First-principles data

r²SCAN run on YRh2Sn in I4/mmm, (213) surface finished: workfunction = 3.32 eV